[rev-vdW-DF2//r2SCAN+rVV10] otherwise clean Si(001)-2×1, strained by +3.0% in its plane, reaction SiH2Cl* → SiHCl* + H* (decomposition of an adsorbed fragment; the group's H moves to a surface Si atom that is three or more bonds from its site, and its Si atom bonds to a surface Si atom that is two bonds from its site) at the two atoms of one dimer (Si-SiH2Cl and Si-Cl), 2.51 nm² cell (remark: not checked against measurements; a bare dimer is flat rather than buckled in some state; on this stretched face a flat dimer may be lower): reaction energy = -0.78 eV, reaction energy (to the product, at the best site found) = -0.64 eV
[HSE06 on r2SCAN geometries] Ga₂O₃ (amorphous), O atom (bonded to 3 Ga at 1.86 to 2.09 Å), no defects, quench #3 (remark: such values missed their lab check; a learned potential made the glass): quadrupole coupling C_Q of ¹⁷O = 6.48 MHz
[r2SCAN+rVV10] Cl_S in freestanding 1L MoS₂ (2H phase, biaxial strain ε = +4%) (remark: depends on the cell's size; a carrier spreads over the cell; such values missed their lab check): transition level above valence band (+1/0) = 0.45 eV, transition level below conduction band (+1/0) = 0.43 eV, transition level relative to the vacuum level (+1/0) = -5.45 eV
[r2SCAN+rVV10] polar orthorhombic (Pca21) Hf0.75Zr0.25O2 with Al on 12.5% of the cation sites and compensating vacancies on 3.12% of the O sites, stress-free, one quasi-random Hf21Zr7Al4O62 cell: effective coordination number of O = 3.1, mean bond length of O = 2.080 Å
[PBE0-D3(BJ)//ωB97X-D3(BJ)] gas-phase dissociation InMe2(NCO) → InMe(NCO) + CH3 (remark: not checked against measurements): bond dissociation energy at 0 K = 2.57 eV
[ωB97M-V/SMD//B3LYP-D4 with no outer waters] aqueous ligand exchange [Ni(H₂O)₆]²⁺ + F⁻ → [NiF(H₂O)₅]⁺ + H₂O (remark: this method missed its lab check; the method's mean absolute error on like measurements is 8.1 log units): log10 of the binding constant at 25 °C = 13.1, standard Gibbs energy of reaction at 25 °C = -74.9 kJ/mol
[rev-vdW-DF2] *MoHO₂F → *MoO₂F + *H over Mo(110) (remark: this method puts whole depositions too far uphill): reaction energy (each species adsorbed separately) = -0.21 eV
[optB88-vdW//rev-vdW-DF2] reaction dmap* + N2H4* → Hdmap* + NH2NH* on Cu(111), Hdmap: 1-dimethylamino-2-propanol, dmap: 1-dimethylamino-2-propoxide (remark: the same calculation in rev-vdW-DF2 missed its lab check): activation barrier from the separately adsorbed reactants = 0.69 eV
[transition-state theory on r2SCAN+rVV10] dried amorphous SiO2, with strained, exposed Si and 1.4 free OH per nm², reaction GeCl4 → GeCl3* + Cl*, 1.45 nm² cell, gas at 10 Pa (remark: this method missed its lab check on sticking probabilities; one patch of a glass that a learned potential made; the product can fall back, so it assumes a further step that takes 1 s; the slab has a lower form; with estimated vibrations): log10 of the net rate per site in s⁻¹, ignoring competing reactions (150 °C) = -2.1, log10 of the net rate per site in s⁻¹, ignoring competing reactions (250 °C) = -4.1, log10 of the net rate per site in s⁻¹, ignoring competing reactions (350 °C) = -5.5, log10 of the net rate per site in s⁻¹, ignoring competing reactions (450 °C) = -6.5
[RPBE//rev-vdW-DF2] W(CH₂)(CH₃)/t-WSi₂(112) (Si-terminated) (remark: the same calculation in rev-vdW-DF2 missed its lab check): formation energy (against W(s), CH4(g) and H2(g)) = 1.91 eV
[dielectric-dependent range-separated hybrid r2SCAN] Rh on Pd's site in free-standing monolayer PdS2 (pentagonal) (remark: a charge is only barely stable; such values missed their lab check): transition level above valence band (+1/0) = 0.06 eV, transition level below conduction band (+1/0) = 2.69 eV, transition level relative to the vacuum level (+1/0) = -6.46 eV
[transition-state theory on ωB97M-V//r2SCAN+rVV10] Ge(100)-(2×1) with two H per dimer, one on each dimer atom, reaction Ge-H* + PH3 → Ge-PH2* + H2, 1.28 nm² supercell, gas pressure 10 Pa (remark: r2SCAN+rVV10 missed its lab check on sticking probabilities; with estimated vibrations): log10 of the rate constant of the reaction from the adsorbed state in s⁻¹ (250 °C) = -12.5
[transition-state theory on PBE0-D3(BJ)] gas-phase reaction InH2(iBu) → InH + isobutane (remark: not checked against measurements): log10 of the high-pressure rate constant in s⁻¹ (200 °C) = -9.5, log10 of the high-pressure rate constant in s⁻¹ (300 °C) = -5.5, log10 of the high-pressure rate constant in s⁻¹ (400 °C) = -2.6
[PBE0-D3(BJ)//ωB97X-D3(BJ)] reaction BCl₂(NH₂)(g) + e⁻ → BCl₂(g) + NH₂⁺(g) + 2e⁻ (remark: not checked against measurements): thermochemical threshold energy at 0 K = 16.74 eV
[LDA on r2SCAN+rVV10 geometries] Sc in place of Al paired with Sc in place of Al at the 180° domain wall on (21-30) in wurtzite AlN, an IDB* with a kink every 2½ cells, whose step moves those kinks, charge 0, defect at (0.333, 0.667, 0) and (-0.333, 0.333, 0.5) of the non-polar parent's cell, one defect per 82 Å² of wall (remark: not checked against measurements): binding energy to the wall (positive if they attract) = 0.048 eV, size of its energy difference between the two domains = 0.000 eV
[PBE0-D3(BJ)//ωB97X-D3(BJ)] gas-phase ion-pair formation e⁻ + PH2Ph → PH2⁻ + Ph⁺ + e⁻ (remark: not checked against measurements): thermochemical threshold energy at 0 K = 10.51 eV